Computed values

r2SCAN+D3(BJ)-ATM+SOC gives the (11-20) surface of CsBr3 [R-3m] (16.0 Å film) (remark: doubtful: it includes the strain energy of another functional's geometry) a surface energy of 0.1 J/m².

HSE06 gives a (101) slab of tetragonal TiNi2Si3 [I4/mmm, No. 139] (7.3 Å film) (remark: doubtful: it includes the strain energy of another functional's geometry) a surface energy of 1.9 J/m².

PET-OMAD-S (machine-learned potential) predicts that a (11-20) slab of hexagonal ordered Ba0.5Ca0.5As [P-6m2, No. 187] (11.8 Å film) has a surface energy of 0.7 J/m².

HSE06 predicts that a (110) slab of orthorhombic YGe3 [Cmcm, No. 63] (11.8 Å film) (remark: doubtful: it includes the strain energy of another functional's geometry) has a surface energy of 1.1 J/m².

HSEsol gives the (101) surface of Co3Si [I4/mcm] (6.0 Å film) (remark: doubtful: it includes the strain energy of another functional's geometry) a surface energy of 1.6 J/m².

BEEF-vdW predicts that the (101) surface of Zr4NiAg [P4/mcc] (8.2 Å film) (remark: doubtful: it includes the strain energy of another functional's geometry) has a surface energy of 1.6 J/m².

GGA-PBEsol predicts that a (110) slab of tetragonal PdNi4 [I4/m, No. 87] (8.0 Å film) has a surface energy of 2.7 J/m².

GGA-PBEsol gives the (001) surface of RuGeSi [P4/nmm] (16.1 Å film) a surface energy of 1.2 J/m².

GGA-PBEsol gives the (110) surface of TiNbMnRu [F-43m] (4.3 Å film) a surface energy of 2.7 J/m².

HSE06 predicts that a (100) slab of tetragonal YPd5Al2 [I4/mmm, No. 139] (10.2 Å film) (remark: doubtful: it includes the strain energy of another functional's geometry) has a surface energy of 1.6 J/m².

GGA-PBEsol gives the (110) surface of V3Mo2Ru [P4/mmm] (6.4 Å film) a surface energy of 3.1 J/m².

GGA-PBEsol gives a (010) slab of monoclinic Sc6SiSe5 [C2/m, No. 12] (17.2 Å film) a surface energy of 0.9 J/m².

HSE06 predicts that a (10-11) slab of rhombohedral Nb7Rh6 [R-3m, No. 166] (8.9 Å film) (remark: doubtful: it includes the strain energy of another functional's geometry) has a surface energy of 2.7 J/m².

r²SCAN gives the (11-20) surface of GaAl3P2As2 [P3m1] (7.9 Å film) a surface energy of 0.8 J/m².

PET-OMat-S (machine-learned potential) predicts that a (001) slab of monoclinic AlNbO4 [C2/m, No. 12] (12.3 Å film) has a surface energy of 0.7 J/m².

HISS gives a (010) slab of orthorhombic La3Pd2Au3 [Cmcm, No. 63] (10.5 Å film) (remark: doubtful: it includes the strain energy of another functional's geometry) a surface energy of 0.9 J/m².

PET-OMat-S (machine-learned potential) predicts that a (010) slab of orthorhombic AgSn2Se3 [Immm, No. 71] (5.7 Å film) has a surface energy of 0.1 J/m².

r²SCAN gives the (001) surface of La4Ir2Rh [C2/m] (12.6 Å film) a surface energy of 0.7 J/m².

r²SCAN gives a (100) slab of tetragonal BaAgBi [P4/nmm, No. 129] (10.0 Å film) a surface energy of 0.6 J/m².

r²SCAN predicts that a (001) slab of orthorhombic Mg2LaPd [Cmcm, No. 63] (12.4 Å film) has a surface energy of 1.0 J/m².

HSE06 predicts that a (110) slab of tetragonal Zr5Ru4Cu [P4/mmm, No. 123] (9.1 Å film) (remark: doubtful: it includes the strain energy of another functional's geometry) has a surface energy of 2.2 J/m².

GGA-PBEsol gives a (110) slab of AlAs (6.0 Å film) a surface energy of 0.9 J/m².

r²SCAN predicts that a (010) slab of orthorhombic Hf2ZrIrAu2Al3 [Amm2, No. 38] (5.8 Å film) has a surface energy of 2.1 J/m².

r2SCAN+rVV10 gives a (110) slab of cubic Mn2FeSn [F-43m, No. 216] (6.3 Å film) a surface energy of 1.4 J/m².

HSE06 predicts that a (001) slab of orthorhombic YbPtGe [Pnma, No. 62] (3.7 Å film) (remark: doubtful: it includes the strain energy of another functional's geometry) has a surface energy of 1.0 J/m².

HSE06 gives a (110) slab of monoclinic Zr6N5 [C2/m, No. 12] (9.3 Å film) (remark: doubtful: it includes the strain energy of another functional's geometry) a surface energy of 2.3 J/m².

r²SCAN gives a (10-10) slab of trigonal HgBi2 [P-3m1, No. 164] (15.6 Å film) a surface energy of 0.5 J/m².

r2SCAN+D3(BJ)-ATM predicts that the (001) surface of SrNbO3 [Pnma] (8.5 Å film) has a surface energy of 1.6 J/m².

HSEsol gives a (0001) slab of rhombohedral La2Pd6B [R-3m, No. 166] (20.5 Å film) (remark: doubtful: it includes the strain energy of another functional's geometry) a surface energy of 1.0 J/m².

PET-OMat-S (machine-learned potential) predicts that a (001) slab of tetragonal IrCo [I41/amd, No. 141] (9.3 Å film) has a surface energy of 2.8 J/m².

r2SCAN+SOC predicts that the (100) surface of LaTiAlGe2 [I-4m2] (8.1 Å film) (remark: doubtful: it includes the strain energy of another functional's geometry) has a surface energy of 1.4 J/m².

r2SCAN+rVV10 gives a (110) slab of cubic Cs2CrF6 [Fm-3m, No. 225] (6.3 Å film) (remark: doubtful: it includes the strain energy of another functional's geometry) a surface energy of 0.2 J/m².